formula; case; method; remark; result
reaction MoH2(EtCp)2* → MoH2(cyclo[C(CHCH3)CHCHCHCH])(EtCp)* + H* on Mo(110) precovered with 9.1 H per nm²; 1.75 nm² surface supercell; harmonic transition-state theory on r2SCAN+rVV10//rev-vdW-DF2; "the same calculation in rev-vdW-DF2 missed its lab check on clean surfaces' barriers; may be too fast, as any rise to the separated fragments isn't counted"; log10 of the reaction probability per collision from the gas (300 °C, if the layer doesn't block it) 0.0
reaction HCOOH* → HCO* + OH* on Ir(211) precovered with 1.6 (Cp) per nm²; 1.82 nm² surface supercell; RPBE//rev-vdW-DF2; not checked against measurements; reaction energy (each species adsorbed separately) -0.76 eV